According to PBEsol on HSE06 geometries, an indium vacancy defect in IGZO (InGaZnO4) [P2/m] (Ga and Zn ordered in rows, charge -1, spin 1, on the In site with 6 O at a mean 2.19 Å, about C2h symmetry, nucleus: Ga with 5 O at 1.86 to 2.21 Å, 3.97 Å from the atom with the most spin, mean of 4 alike) (remark: this charge is never the stable one; the isotropic part lacks core polarization) has an isotropic ⁶⁹Ga hyperfine coupling a of -6.07 MHz and an axial ⁶⁹Ga hyperfine coupling b (A∥ = a + 2b) of 0.20 MHz.

According to r2SCAN+rVV10, the reaction N-H* + MoCl5 → N-MoCl4* + HCl at a full inhibitor layer of butanoic acid (bound by nPrCOOH + NH2* → C4H7O2* + NH3; 4.3 per nm²), less one molecule per cell, on non-crystalline Si3N4 with 4.3 surface NH2 and 4.3 surface NH per square nanometer (1.16 nm² periodic slab model) (remark: not checked against measurements; its edge-sharing tetrahedra may be unusually reactive; one patch of a glass that a learned potential made; the separated products may be too high; the slab has a lower form) has a reaction energy (from the separated reactants to the separated products) of 0.85 eV.

According to optB88-vdW//rev-vdW-DF2, the reaction CCH2OH* → CCHOH* + H* on Ru(0001) (remark: the same calculation in rev-vdW-DF2 missed its lab check) has an activation barrier from the adsorbed reactant of 0.21 eV.

According to PBEsol, the antiphase boundary on (0 0 1) with displacement vector 1/2[1 0 0] in fluorite NiSi2 (remark: not checked against measurements) has an antiphase boundary energy of 1.009 J/m².

At the ωB97M-V//r2SCAN+rVV10 level, the reaction O-H* + Hf(NMe2)4 → O-Hf(NMe2)3* + HNMe2 (Hf(NMe2)4 = tetrakis(dimethylamido)hafnium) at a full inhibitor layer of (diethylamino)trimethylsilane (bound by SiMe3(NEt2) + H* → SiC3H9* + C4H11N; 2.5 per nm²) on amorphous HfO2 with 6.7 OH per nm² (1.19 nm² cell) (remark: not checked against measurements; one patch of a glass that a learned potential made; the top may be a constrained point on the way into the layer) shows a transition-state energy (relative to the separated reactants) of 0.68 eV, an activation barrier (from the adsorbed state) of 1.70 eV and a shift of the transition-state energy by the inhibitor (inhibited less uninhibited surface, each at its best site) of 2.81 eV.

According to r2SCAN, Ag on W's site at the top of the slip by 1/2[11-1] on (112) in W [Im-3m] (remark: not checked against measurements; the reference site may not be converged) has a segregation energy (on the site nearest the fault plane, negative if bound) of -1.191 eV.

At the transition-state theory on HSE06-D3(BJ)//r2SCAN+rVV10 level, the reaction O-H* + Ru(dmpd)2 → O-Ru(dmpd)* + Hdmpd (Ru(dmpd)2 = bis(2,4-dimethylpentadienyl)ruthenium) at a full inhibitor layer of (dimethylamino)trimethylsilane (bound by SiMe3(NMe2) + H* → SiC3H9* + C2H7N; 2.8 per nm²) on amorphous SiO2 film surface with an areal OH density of 4.1/nm² (1.45 nm² surface unit cell, gas-phase pressure of 10 Pa) (remark: not checked against measurements; from a constrained structure, not a true saddle; one patch of a glass that a learned potential made; the slab has a lower form; with estimated vibrations) shows a Arrhenius activation energy of the reaction from the adsorbed state (250 °C) of 3.47 eV, a log10 of the rate constant of the reaction from the adsorbed state in s⁻¹ (250 °C) of -19.9 and a log10 of the reaction probability per collision (250 °C) of -33.7.

At the r2SCAN+rVV10 level, the Co_3 cluster on NH2/H-terminated Si(100)-(2×1) (one NH2 and one H per dimer, all NH2 on the same side of the dimer row) (minimum-energy geometry found, adsorbate–surface reaction allowed) (remark: this method missed its lab check; may include a change of the surface itself; an atom lies within the surface; it reacts with the surface, and a lower structure may well be missing; the reference is hcp Co, though this method puts fcc lower) shows an energy per atom relative to the bulk metal of 1.10 eV.

According to HSE06, polar orthorhombic Hf0.5Zr0.5O2 with Ti substituting for 12.5% of the cations (σ = 0, single SQS configuration, Hf14Zr14Ti4O64) (remark: not checked against measurements) has a mean optical permittivity of 4.70.

At the LAK on r2SCAN geometries level, an In atom (bonded to 5 O; to 6 O without the defect; 2.43 Å from the defect) at an O vacancy (charge +2; the missing O was bonded to 3 In and 1 Zn; nearest metals In at 2.1 Å, In at 2.4 Å, Zn at 2.5 Å, In at 2.8 Å and Zn at 3.1 Å) in amorphous oxide with a metal composition of In:Ga:Zn = 2:1:1 (remark: such values missed their lab check, which had only other elements; a learned potential made the glass; includes a lasting rearrangement of the glass; the sign means little, as η is near 1) shows a quadrupole coupling C_Q of ¹¹⁵In of 318 MHz.

According to harmonic transition-state theory on optB88-vdW//rev-vdW-DF2, the surface reaction CHC(ads) + O(ads) → C2(ads) + OH(ads) on Rh(111) (remark: the same calculation in rev-vdW-DF2 missed its lab check on barriers) has a log10 of the forward rate constant in s⁻¹ (200 °C, per site at unit coverages) of -3.7, a log10 of the forward rate constant in s⁻¹ (300 °C, per site at unit coverages) of -0.7, a log10 of the forward rate constant in s⁻¹ (400 °C, per site at unit coverages) of 1.5 and a log10 of the backward rate constant in s⁻¹ (300 °C, per site at unit coverages) of 6.3.

At the optB88-vdW//rev-vdW-DF2 level, the reaction of gaseous Mo(CO)6 with 4 SiH3Cl(g) to give solid MoSi2, 2 SiCl2(g), 6 CO(g) and 6 H2(g) (remark: this method missed its lab check, putting depositions too far uphill) shows an electronic reaction energy of 6.33 eV, a reaction free energy with each gas at 1 bar (200 °C) of 0.18 eV, a reaction free energy with each gas at 1 bar (300 °C) of -0.97 eV and a reaction free energy with each gas at 1 bar (400 °C) of -2.12 eV.